sanguite (KCuCl$_{3}$), (010)-oriented surface, slab thickness = 13.7 Å; vdW-DF2 (remark: not the ground state); largest atomic spin magnetic moment 0.492 Bohr magnetons
monoclinic NaRuO$_{3}$ (C2/m); vdW-DF2; N(E) within ~0.4 eV of E$_{F}$ 0.511 states/eV per atom
tetragonal Si$_{4}$CGe$_{3}$ (P-4m2), neutral Ge-site vacancy ($\mathrm{V_{Ge}}$) (site 1 of 2), calculated in a cell of 64 atoms; PBEsol; N(E) within ~0.4 eV of E$_{F}$ 0.128 states/eV per atom
tetragonal SrIrGe$_{3}$ (I4mm), neutral Sr-site vacancy ($\mathrm{V_{Sr}}$), 25-atom cell, chemical potentials of the pure elements; HSE06 (remark: doubtful: it includes the strain energy of another functional's geometry); formation enthalpy 3.98 eV
monoclinic Ba$_{2}$N$_{2}$At (010) surface (C2/c), slab thickness = 4.4 Å; rev-vdW-DF2; electron work function 2.16 eV
Ru$_{3}$PtGeSi$_{3}$, (110) film, about 11 Å thick, with vanadium in place of the outermost silicon; PBEsol; N(E) within ~0.2 eV of E$_{F}$ 0.579 states/eV per atom; spin polarization near the Fermi level 23.79 %; largest atomic spin magnetic moment 0.889 Bohr magnetons
tetragonal RbKTlFeO$_{4}$ (I-4); N12 (remark: not the ground state); C$_{44}$ 23.34 GPa; max. Γ phonon freq. (computed cell) 571.3 cm-1; largest atomic spin magnetic moment 3.625 Bohr magnetons; ν$_{VRH}$ 0.364; longitudinal acoustic velocity (polycrystalline average) 3.469 km s⁻¹; v$_{t}$ (polycrystal) 1.604 km s⁻¹
Ni5SbGe2S8 (I-4m2), far pair; PBEsol; N(E) within ~0.4 eV of E$_{F}$ 0.652 states/eV per atom
monoclinic ordered MoVS$_{1.5}$Se$_{2.5}$ (Pm), Nb substituting for Mo ($\mathrm{Nb_{Mo}}$) (next to 4 S and 2 Se), 1 out of 4; HSE06 (remark: doubtful: the cells may be in different spin or electronic states, so their differences needn't come from the stated change); net magnetic moment of the simulation cell (spin only) 4.79 Bohr magnetons
tetragonal Ti$_{5}$Ru$_{3}$ (110) surface (P4/mmm), slab thickness = 10.8 Å; r²SCAN+SOC; N(E) within ~0.2 eV of E$_{F}$ 0.678 states/eV per atom
monoclinic Hf$_{3}$TaS$_{2}$Se$_{6}$ (P2/m), neutral Se on the S site ($\mathrm{Se_{S}}$), 36-atom cell, chemical potentials of the pure elements; vdW-DF-C09 (remark: doubtful: it includes the strain energy of another functional's geometry); formation enthalpy 0.73 eV
CaZnO2 (P3121), (10-10) surface, 11.0 Å film; r²SCAN; E$_{surf}$ 1.08 J m⁻²